Simulation summary

1. loss of one H atom from adsorbed N2H4 to the Mo(110) surface, leaving NH2NH* and H*, at a C6H6 precoverage of 1.7 per nm², 1.75 nm² cell: r2SCAN+rVV10//rev-vdW-DF2 (remark: the same calculation in rev-vdW-DF2 missed its lab check on clean surfaces' barriers; any barrier to entering the layer is left out) energy of the transition state relative to the gas-phase reactant -0.98 eV
2. elementary step BH3(ad) → BH2(ad) + H(ad) on acac-modified Rh(111) (ligand density 1.9 nm⁻²), 1.57 nm² cell, acac: acetylacetonate: optB88-vdW//rev-vdW-DF2 (remark: the same calculation in rev-vdW-DF2 missed its lab check on clean surfaces' barriers; any barrier to entering the layer is left out) energy of the transition state relative to the gas-phase reactant -2.26 eV
3. decomposition of surface-bound IrF6 to surface-bound IrF5 and F on Ir(211) already carrying 11.0 F adatoms per nm², simulation cell of 1.09 nm² in the surface plane: optB88-vdW//rev-vdW-DF2 (remark: the same calculation in rev-vdW-DF2 missed its lab check on clean surfaces' barriers; the barrier may be too high, as the path starts above the reactants' lowest state; the layer rearranges into a higher form than its reference, and a lower one may exist; a lower path, on which other bonds change too, may exist) energy of the transition state relative to the gas-phase reactant 0.26 eV
4. the reaction HCHO* → HCO* + H* on Ru(0001) precovered with 1.9 (Cp) per nm², 1.59 nm² cell: rev-vdW-DF2 (remark: this method missed its lab check on clean surfaces' barriers; any barrier to entering the layer is left out; a reactant or product has no intact minimum) energy of the transition state relative to the gas-phase reactant -1.26 eV
5. reaction CoCp(CO)2* → Co(CO)2* + (Cp)* on Co/Si-terminated CoSi(100) precovered with 1.9 (Cp) per nm², simulation cell of 1.56 nm² in the surface plane: optB88-vdW//rev-vdW-DF2 (remark: the same calculation in rev-vdW-DF2 missed its lab check on clean surfaces' barriers; the barrier may be far too high, as the path may not begin at the reactant's lowest pose) energy of the transition state relative to the gas-phase reactant -1.35 eV
6. dissociation of adsorbed Al(CH3)3 into adsorbed Al(CH3)2 and CH3 on Al-terminated Al3Ta(110) with 8.6 preadsorbed Cl atoms per nm², simulation cell of 1.4 nm² in the surface plane: optB88-vdW//rev-vdW-DF2 (remark: the same calculation in rev-vdW-DF2 missed its lab check on clean surfaces' barriers; the layer has a lower arrangement that the search missed; the surface itself rearranges; counts from the reactant's rearranged layer; the top may be too high, as its layer is in a higher form than the reactant's; may include a further rebuilding of the surface; any barrier to entering the layer is left out; only an estimate, as no saddle converged) energy of the transition state relative to the gas-phase reactant 0.14 eV
7. the reaction Ru(CO)5* → Ru(CO)4* + CO* on Al-terminated RuAl(100) precovered with 6.2 CO per nm², 1.61 nm² cell: rev-vdW-DF2 (remark: this method missed its lab check on clean surfaces' barriers; any barrier to entering the layer is left out) energy of the transition state relative to the gas-phase reactant -1.87 eV
8. Ti(C6H6)2* → Ti(C6H6)* + C6H6* step on Si-terminated C54 TiSi2(111) at an H pre-coverage of 13.2 nm⁻², simulation cell of 1.82 nm² in the surface plane: optB88-vdW//rev-vdW-DF2 (remark: the same calculation in rev-vdW-DF2 missed its lab check on clean surfaces' barriers; the layer has a lower arrangement that the search missed; the surface itself rearranges; counts from the reactant's rearranged layer; the search may have missed a lower arrangement of the layer; may include a further rebuilding of the surface; any barrier to entering the layer is left out; DFT didn't follow the whole path; the saddle is mainly another motion than the bond's breaking) energy of the transition state relative to the gas-phase reactant -0.35 eV
9. dissociation of adsorbed Si3H8 into adsorbed SiH3SiH2SiH2 and H on F-covered, Si-terminated tetragonal MoSi2(112) (14.5 F nm⁻²), simulation cell of 1.24 nm² in the surface plane: rev-vdW-DF2 (remark: this method missed its lab check on clean surfaces' barriers; the layer has a lower arrangement that the search missed; the barrier may be far too high, as the path may not begin at the reactant's lowest pose; the surface itself rearranges; counts from the reactant's rearranged layer; the top may be too high, as its layer is in a higher form than the reactant's; may include a further rebuilding of the surface) energy of the transition state relative to the gas-phase reactant 1.07 eV, energy of the transition state less that on the clean surface, both relative to the gas 1.31 eV